Calculated properties

* hexagonal ErHgGa [P63mc, No. 186]: r2SCAN (remark: 4f moments left out) net magnetic moment μ 0.00 Bohr magnetons per atom